| crystal | case | functional | remark | highest harmonic frequency from a partial Hessian of the defect atoms only [1/cm] | q_Bader of that F [e] |
|---|---|---|---|---|---|
| F on O's site in amorphous InGaZnO4 of low density (4.75 g/cm³) | charge -1, as a fluoride ion, with two electrons trapped near it, with F bonded to Ga at 1.86 Å, Zn at 2.15 Å | r²SCAN | a learned potential made the glass; in a larger cell the conduction band may take its electrons | 479 | -0.80 |